Computed values

## Sn3Cu2Ni2 in #38
HSE results
calculated band gap: 0.0 eV

## ordered Ba0.5Sr0.5Cd in #160
r2SCAN+SOC results
cell volume per atom: 43 Å³/atom

## AlInNa2Te4 in #82
r²SCAN results
harmonic average of the effective mass of holes over crystal directions: 0.513 mₑ
isotropic shear modulus μ (Hill approximation): 7.10 GPa
Hill-averaged Young's modulus: 19.27 GPa
elastic tensor component C11: 42.60 GPa
elastic tensor component C12: 19.60 GPa

## AlAu2Zr in #225
PET-OMAD-S (machine-learned potential) results
isotropic shear modulus μ (Hill approximation): 16.10 GPa
Hill-averaged Young's modulus: 46.49 GPa
elastic tensor component C11: 148.8 GPa
elastic tensor component C12: 131.0 GPa
elastic tensor component C44: 23.95 GPa
Poisson's ratio (Hill): 0.443

## Si4CN3 in #65
revTPSS results
electronic DOS in a window of about ±0.2 eV centered on the Fermi energy: 0.246 states/eV per atom

## La2Lu2Ge2O in I4/mmm
GGA-PBEsol results
E_form: -1.5 eV per atom

## FeMnNi3 in Cmcm, at 5 GPa
r²SCAN results
a-axis length: 3.316 Å
b: 18.43 Å
cell parameter along the c axis: 3.683 Å
mass per unit volume: 8.466 g cm⁻³
average distance from each atom to its closest neighbor: 2.430 Å
shortest center-to-vertex distance in the Mn coordination polyhedron: 2.478 Å

## gadolinium arsenate in #88
HSE results
harmonic average of the effective mass of holes over crystal directions: 1.781 mₑ
maximum atom-resolved spin moment: 6.949 μB

## ZnCu2RuSc4 in #166
HSE results
calculated band gap: 0.0 eV

## Co2W in #227
r²SCAN results
elastic tensor component C44: 91.08 GPa
maximum atom-resolved spin moment: 1.813 μB
Poisson's ratio (Hill): 0.336
longitudinal sound speed in the polycrystalline material: 5.061 km s⁻¹
S-wave velocity of the polycrystalline material: 2.516 km s⁻¹
Debye temperature ΘD from the average sound velocity: 364.4 K

## Ni6NbGe6 in #191
MACE-MPA-0 (machine-learned potential) results
bulk elastic modulus: 156 GPa

## Cd4MgS3Se2 in #12
r²SCAN results
avg. NN distance at the Mg site (6 neighbors): 2.698 Å

## Nb12Li7N24 in #2
GGA-PBEsol results
remark: without LO-TO splitting
highest phonon wavenumber at q = 0 (without LO–TO splitting): 805 cm-1

## HgMgGe2P4 in #82
GGA-PBEsol results
calculated Eg^dir: 0.967 eV

## C14H12N2O4 in P-1
rVV10 results
remark: doubtful: two programs disagree under rVV10
harmonic average of the effective mass of holes over crystal directions: 3.996 mₑ

## CdIn4Se7 in C2/c
r2SCANh results
calculated band gap: 1.2 eV

## Zn2Pt2La in #123
r²SCAN results
E_form: -0.9 eV per atom

## Bi2RuFeO6 in P4/mmm, at 20 GPa
PBEsol+SOC results
magnetic moment: 0.5 Bohr magnetons per atom

## Zn2Cd5STe6 in #8
r²SCAN results
cell volume per atom: 32 Å³/atom

## Sn3O in P4/mmm
GGA-PBEsol results
remark: doubtful
electronic DOS in a window of about ±0.2 eV centered on the Fermi energy: 0.385 states/eV per atom
mean Fermi speed: 8.605 10⁵ m/s

## Ti2VZrSi4 in #47
optB88-vdW results
remark: doubtful: it includes the strain energy of another functional's geometry
E_form: -0.3 eV per atom

## TiScP2 in #166, cell parameters taken from ScHfP2
MACE-MPA-0 (machine-learned potential) results
isotropic shear modulus μ (Hill approximation): 68.42 GPa
Hill-averaged Young's modulus: 155.6 GPa
elastic tensor component C11: 153.0 GPa
elastic tensor component C12: 19.66 GPa
elastic tensor component C13: 35.18 GPa
elastic tensor component C33: 157.9 GPa

## NbBa3O5 in #71
vdW-DF-C09 results
electronic DOS in a window of about ±0.2 eV centered on the Fermi energy: 0.449 states/eV per atom

## Pt3SnSe8 in #12
rev-vdW-DF2 results
remark: doubtful: it relaxed to a cell whose proportions differ from the given one's by over 8%
calculated band gap: 0.0 eV

## PdCo4Sc5 in #123, -3% equibiaxial strain in (001)
HSE results
calculated band gap: 0.0 eV

## Sr3Sb2O8 in R-3m, +2% biaxial strain in the (0001) plane
r²SCAN results
CBM effective mass: 0.41 mₑ

## Ta2CrCu in P4/mmm
PET-OMat-S (machine-learned potential) results
remark: without LO-TO splitting
highest phonon wavenumber at q = 0 (without LO–TO splitting): 263 cm-1

## AlW2ZrC2 in #194
PET-OMat-S (machine-learned potential) results
E_form: -0.4 eV per atom

## C6H2B2Cl2O4 in #2, pressure: 2 GPa
vdW-DF2 results
calculated Eg^dir: 3.533 eV

## V3Te4 in #12, applied [100]–[010] shear of +4.5%
GGA-PBEsol results
average distance from each atom to its closest neighbor: 2.629 Å
shortest center-to-vertex distance in the Te coordination polyhedron: 2.597 Å
maximum distance from Te to its first-shell neighbors: 2.873 Å

## CuIn4MnSe8 in R3m
PET-OMat-S (machine-learned potential) results
remark: without LO-TO splitting
highest phonon wavenumber at q = 0 (without LO–TO splitting): 204 cm-1

## Hf4N5 in C2/m
HSE results
E_form: -1.8 eV per atom